{"formula": "W₂C (ditungsten carbide)", "sg": "P3̄1m", "case": "Ir diffusion via vacancies, substitutional on the W site, paired with a W vacancy, chemical potentials limited by the elemental phases or spontaneous vacancy formation, competing compounds neglected", "xc": "r²SCAN", "remark": "this method missed its lab check; diffusion in real samples may be far faster", "W-rich activation energy for diffusion via equilibrium vacancies [eV]": 3.92, "C-rich activation energy for diffusion via equilibrium vacancies [eV]": 3.88}
{"formula": "HCOOH* → HCOO* + H* on Ru(0001) with 1.9 nm⁻² of preadsorbed 1,3-cyclohexadiene", "case": "1.59 nm² cell, chd: 1,3-cyclohexadiene", "xc": "harmonic transition-state theory on rev-vdW-DF2", "remark": "this method missed its lab check on clean surfaces' barriers", "log10(k_f/s⁻¹) at 200 °C": 13.0, "log10(k_f/s⁻¹) at 300 °C": 13.1, "log10(k_f/s⁻¹) at 400 °C": 13.1, "log10 k_b (s⁻¹ per site, unit coverages) at 300 °C": 2.6}
{"formula": "2L WSi₂N₄ (parallel, AbBcBbA BcCaCcB)", "case": "out-of-plane pressure of 2 GPa, stacking labeled bottom to top, anions in uppercase", "xc": "r2SCAN+rVV10", "remark": "not checked against measurements", "interlayer spacing d (between the facing atomic planes) [Å]": 2.841, "electrostatic potential step Δφ across the slab (vacuum above minus below) [mV]": 192.4, "rigid-layer shear (C) mode frequency [cm⁻¹]": 19.3, "interlayer breathing mode of rigid layers [cm⁻¹]": 37.0, "mean on-site electrostatic potential of the top layer with respect to that of the bottom layer [mV]": 187.4, "electron transfer from the bottom layer to the top layer [×10¹² cm⁻²]": -4.15}
{"formula": "Ti5Si3", "sg": "P63/mcm", "case": "Bi on Ti's site, the lowest of the inequivalent sites", "xc": "RPBE on r2SCAN geometries", "remark": "not checked against measurements", "solution energy of Bi relative to bulk Bi and bulk Ti [eV]": 3.38}
{"formula": "CH3C(O)CC(CH3)O adsorbed on Co/Si-terminated CoSi2(110)", "xc": "RPBE//rev-vdW-DF2", "remark": "the same calculation in rev-vdW-DF2 missed its lab check; the surface itself rearranges", "E_form (ref. CH₄(g), H₂O(g), H₂(g)) [eV]": 6.24}
{"formula": "amorphous oxide of In and Zn in the atomic ratio 5:1", "case": "In atom (bonded to 5 O; 2.69 Å from the defect) at interstitial H (charge +1; as a hydroxyl; nearest metals Zn at 2.3 Å, Zn at 2.3 Å, In at 2.5 Å, In at 2.6 Å and In at 2.7 Å)", "xc": "r²SCAN", "remark": "not checked against measurements; a learned potential made the glass; without the cell's charged background, about 0.2 eV higher per unit of positive charge; with the core hole its sign may differ", "initial-state ΔBE(In 1s) vs. the In mean in the defect-free film [eV]": 0.10, "In 1s binding energy shift without final-state effects, relative to the same atom in the absence of the defect [eV]": 0.10}
{"formula": "HfO2", "sg": "Pca21", "case": "Al on Hf's site next to F on O's site, charge -1, spin 1/2, on the O site with 3 Hf at a mean 2.10 Å, about C1 symmetry, nucleus: Al with 5 O at 1.89 to 2.00 Å and 1 F at 1.94 Å, part of the defect, 3.94 Å from the atom with the most spin", "xc": "PBEsol on HSE06 geometries", "remark": "this charge is never the stable one; the electron may be partly the host's own", "²⁷Al nuclear quadrupole coupling constant (NQCC) [MHz]": 4.24, "spin density integrated over the atom's Voronoi cell [electrons]": 0.002}
{"formula": "cubic Y2O3", "sg": "Ia-3", "case": "F on O's site next to a vacancy of O, in the lowest form on its migration path", "xc": "HSE", "remark": "the pair may not be bound; a rival form or path lies close; not checked against measurements", "lowest eigenvalue of the elastic dipole tensor in charge state +3, with the Fermi level at the VBM (positive for lattice expansion) [eV]": 2.2, "intermediate principal double-force moment of the defect (elastic dipole, positive = expansive), charge +3, Fermi level at the top of the valence band [eV]": 5.5, "largest principal value of the elastic dipole tensor in charge state +3 with the Fermi level at the VBM (positive for lattice expansion) [eV]": 7.1}
{"formula": "Al on Mo's site beside a vacancy of S in free-standing monolayer 2H-MoS2", "xc": "HSE", "remark": "a lower bound, as the guest's own compounds aren't counted; not checked against measurements", "ΔE_f, neutral charge state, Mo-rich, Al supplied by fcc Al [eV]": 3.43, "ΔE_f, neutral charge state, S-rich, Al supplied by fcc Al [eV]": 1.97}
{"formula": "interstitial O near the interface of amorphous Al2O3 on amorphous In3GaZn2O8", "case": "3.4 Å into the amorphous In3GaZn2O8 from interface 2, bonded to 1 In + 1 O + 1 Zn at charge 0, bonded to 1 In + 2 Zn at charge -2", "xc": "HISS", "remark": "one site in one model; shallow levels aren't counted; the defect moves or rebonds away from this site; its depth differs with its charge", "q(E_F = E_VBM), a-In₃GaZn₂O₈ [e]": 0.00, "defect charge state with the Fermi level at the conduction band edge of amorphous In₃GaZn₂O₈ [e]": -2}
{"formula": "elementary step CH₃CH₂C* + * → CH₃CHC* + H* on Rh(100)", "xc": "rev-vdW-DF2", "remark": "not checked against measurements", "Δ_rE for separately adsorbed species [eV]": 0.04}
{"formula": "gaseous Si(iPr)Cl2", "case": "name: dichloro(isopropyl)silicon", "xc": "G0W0@ωB97X-D3(BJ)//ωB97X-D3(BJ)", "remark": "not checked against measurements", "BE of occupied level 19 (levels counted from the highest, degeneracies grouped) [eV]": 22.7, "BE of occupied level 20 (levels counted from the highest, degeneracies grouped) [eV]": 25.0, "BE of occupied level 21 (levels counted from the highest, degeneracies grouped) [eV]": 25.1, "BE of occupied level 22 (levels counted from the highest, degeneracies grouped) [eV]": 25.8}
{"formula": "a-InGaZnO (In:Ga:Zn = 5:1:6)", "case": "In atom (bonded to 4 O; to 5 O without the defect; 2.48 Å from the defect) at an O vacancy (charge +2; the missing O was bonded to 3 In and 1 Ga; nearest metals In at 2.4 Å, In at 2.5 Å, Ga at 2.6 Å, In at 2.8 Å and Zn at 3.4 Å)", "xc": "LAK on r2SCAN geometries", "remark": "such values missed their lab check, which had only other elements; a learned potential made the glass", "¹¹⁵In NQCC (C_Q) [MHz]": -211}
{"formula": "amorphous oxide of Ga and Zn in the atomic ratio 1:1", "case": "O atom (bonded to 1 Ga and 2 Zn at 1.79 to 1.92 Å), quenched structure 6, no defects", "xc": "r²SCAN", "remark": "such values missed their lab check; a learned potential made the glass", "C_Q (e²qQ/h) of ¹⁷O [MHz]": 5.24, "electric field gradient asymmetry parameter": 0.77}
{"formula": "antipolar orthorhombic (Pbca) HfO2 with Mg on 3.12% of the cation sites, compensating vacancies on 1.56% of the O sites and uncompensated vacancies on 1.56% of the O sites", "case": "stress-free, one quasi-random Hf31MgO62 cell", "xc": "GGA-PBEsol", "remark": "not checked against measurements", "calculated E_g (counting any defect levels) [eV]": 1.72}
{"formula": "diamond cubic silicon", "sg": "Fd3̄m", "case": "substitutional Au impurity neighboring a substitutional In impurity, charge -1, spin 1/2, about Cs symmetry, nucleus: Si with 4 Si at 2.35 to 2.37 Å, 2.36 Å from the atom with the most spin, mean of 2 alike", "xc": "PBEsol on HSE06 geometries", "spin density integrated over the atom's Voronoi cell [electrons]": 0.033}